amorphous SiO2 with 4.1 OH per nm², reaction O-[C4H12NSi]* + Hf(NO3)4 → O-Hf(NO3)3* + [C4H12NSi]NO3 at a full inhibitor layer of bis(dimethylamino)dimethylsilane (bound by SiMe2(NMe2)2 + H* → SiC4H12N* + C2H7N; 2.1 per nm²), less one molecule per cell,, 1.45 nm² cell, gas at 10 Pa / transition-state theory on optB88-vdW//r2SCAN+rVV10 (remark: not checked against measurements; one patch of a glass that a learned potential made; the reference layer relaxed to a lower form; the slab has a lower form; with estimated vibrations) / lg(k/s⁻¹) for the reaction starting from the adsorbed state, 250 °C -8.0
non-crystalline Si3N4 with 4.3 surface NH2 and 4.3 surface NH per square nanometer, reaction Ru(dmbd)(CO)3 → Ru(dmbd)(CO)2* + CO (Ru(dmbd)(CO)3 = tricarbonyl(2,3-dimethylbutadiene)ruthenium) at a full inhibitor layer of acetic acid (bound by AcOH + NH2* → C2H3O2* + NH3; 4.3 per nm²), 1.16 nm² supercell, gas pressure 10 Pa / transition-state theory on HSE06-D3(BJ)//r2SCAN+rVV10 (remark: not checked against measurements; a spectator ligand has slipped on or left its metal; its edge-sharing tetrahedra may be unusually reactive; one patch of a glass that a learned potential made; the slab has a lower form; with estimated vibrations) / lg(k/s⁻¹) for the reaction starting from the adsorbed state, 250 °C -11.7